Simulation summary

trigonal PtNiSi (No. 156), uniaxial strain ε = +2.4% along [1-100] by DFT-PBEsol => volume 13.2 Å³ per atom
orthorhombic In<sub>2</sub>Al<sub>2</sub>P<sub>3</sub>As (No. 35) by DFT-HSE06 => volume 23.5 Å³ per atom
rhombohedral FeAsF<sub>6</sub> (No. 148) by LDA+U (remark: not the ground state) => magnetic moment 0.62 μB per atom
orthorhombic BeCd<sub>4</sub>SSe<sub>4</sub> (No. 44) by PET-OMat-S (machine-learned potential) => formation energy -0.61 eV per atom
monoclinic CuGe<sub>2</sub>As<sub>3</sub> (No. 8) by DFT (LDA) => theoretical band gap 0.00 eV
tetragonal MgLaZn<sub>2</sub>Cd (No. 119), keeping the MgLaZn<sub>2</sub>In lattice by DFT-HSE06 => theoretical band gap 0.00 eV
tetragonal TaSn (No. 139) by DFT-PBEsol => volume 22.0 Å³ per atom
Fe3In (Pm-3m) by DFT-HSE06 => density of states within about 0.2 eV of the Fermi level 0.636 states/eV per atom, spin polarisation near the Fermi level -61.68 %, largest spin moment on one atom 3.087 μB
tetragonal YGe<sub>2</sub>TaO<sub>8</sub> (No. 119), keeping the ScGe<sub>2</sub>TaO<sub>8</sub> lattice by DD-r2SCANH+SOC => theoretical smallest direct gap 6.731 eV
tetragonal LaSc<sub>2</sub>In<sub>3</sub> (No. 123) by DFT-r2SCAN => volume 25.0 Å³ per atom
chalcopyrite CuGaS<sub>2</sub>, uniaxially strained by -3% along [110], zero transverse strain by HISS+SOC => lowest optical phonon at the zone centre (negative if imaginary) 83.96 cm⁻¹
tetragonal ordered Si<sub>0.25</sub>Ge<sub>0.75</sub>O<sub>2</sub> (No. 81) by DFT-HSE06 => theoretical band gap 6.13 eV
hexagonal HgCu (No. 187) by DFT-PBEsol => lowest optical phonon at the zone centre (negative if imaginary) 99.99 cm⁻¹
cubic Tl<sub>3</sub>VSe<sub>4</sub> (No. 217) by DFT-r2SCAN => volume 30.0 Å³ per atom
B2 NiAl (No. 221) by AM05 => density of states within about 0.4 eV of the Fermi level 0.441 states/eV per atom
tetragonal Ag<sub>4</sub>CuAu<sub>3</sub>Sb<sub>4</sub> (No. 121) by PET-MAD-S 1.6 (machine-learned potential) => shear modulus (Hill average) 12.75 GPa, Young's modulus (Hill average) 36.15 GPa, highest zone-centre vibration of the computed cell 158.8 cm⁻¹, energy of mixing from AgCuSb and AgAuSb in the P4/nmm structure 7.239 meV/atom, Poisson's ratio (Hill average) 0.418, longitudinal speed of sound in a polycrystal 2.947 km/s
trigonal CsYCdBr<sub>6</sub> (No. 149) by r2SCAN+SOC (remark: doubtful) => hole mass (harmonic mean over directions) 2.149 m_e
MgO, (110) plane strained biaxially by +3.6% by DFT-PBEsol => theoretical smallest direct gap 3.927 eV; vs lab value: unstrained MgO (rock-salt, Fm-3m): band gap 7.8 eV (approximate)
tetragonal TiNiCu (No. 107) by DFT (LDA) (remark: doubtful: it includes the strain energy of another functional's geometry) => formation energy -0.33 eV per atom
hexagonal SrZnGa<sub>4</sub> (No. 191) by HISS => volume 20.7 Å³ per atom
tetragonal RuPt (No. 123), sheared by +5.4% between the [100] and [001] axes by DFT-HSE06 => density of states within about 0.2 eV of the Fermi level 1.074 states/eV per atom, mean Fermi velocity 5.555 10⁵ m/s, energy relative to the unstrained cell 26.56 meV/atom, shear stress 11.07 GPa
hexagonal Zr<sub>3</sub>Ti<sub>3</sub>CuSe<sub>2</sub> (No. 189) by DFT-r2SCAN => theoretical band gap 0.00 eV
hexagonal TaW<sub>2</sub>MoP<sub>4</sub> (No. 187) by DFT-PBEsol => formation energy -0.69 eV per atom
tetragonal PbAg<sub>2</sub>Se<sub>2</sub> (No. 139) by MS0 => formation energy -0.14 eV per atom
MoNi2Al (P4/mmm) by DFT-r2SCAN => lattice constant a 2.675 Å, lattice constant c 6.858 Å, density 8.135 g/cm³, mean distance to the nearest neighbour 2.505 Å
tetragonal Zr<sub>4</sub>RuPd (No. 123) by DFT-PBEsol => lowest optical phonon at the zone centre (negative if imaginary) 77.09 cm⁻¹
tetragonal CaIr<sub>2</sub>Ge<sub>2</sub> (No. 139) by MS-PBEl => theoretical band gap 0.00 eV
tetragonal HfTiN<sub>2</sub>S (No. 107), (001) plane strained biaxially by -0.5% by LC-ωPBE+SOC => lowest optical phonon at the zone centre (negative if imaginary) 48.20 cm⁻¹
orthorhombic V<sub>4</sub>WRu (No. 65) by DFT-PBEsol => elastic Debye temperature 471.8 K
orthorhombic Nb<sub>2</sub>Ti<sub>2</sub>CN<sub>2</sub> (No. 44) by PET-MAD-S 1.6 (machine-learned potential) => bulk modulus 232 GPa
tetragonal SnSi<sub>5</sub> (No. 119), uniaxial strain ε = +3.6% along [110] by DFT-r2SCAN => mean transverse strain -0.932 %
tetragonal HfTi<sub>2</sub>Ag<sub>3</sub> (No. 123), keeping the HfTi<sub>2</sub>Zn<sub>3</sub> lattice by DFT (LDA) => magnetic moment 0.12 μB per atom